DFT results

We ran r2SCAN+rVV10 on Zr5Zn (P-62m, #189) (shear strain of +0.75% between the [1-100] and [11-20] directions) and found that its DOS near E_F (about ±0.2 eV) is 0.848 states/eV per atom.
We ran MACE-MPA-0 (machine-learned potential) on Ba4PtP (P2/m, #10) (biaxially strained by +0.5% in the (010) plane) and found that its lowest optical phonon frequency at Γ (imaginary shown as negative) is 44.04 cm⁻¹.
We ran PBEsol on As2GeO5 (Cmc21) and found that its calculated band gap is 2.18 eV.
We ran HSE06 on ordered AgAl0.5Ga0.5S0.5Se1.5 (P1, #1) and found that its enthalpy of formation is -0.70 eV per atom.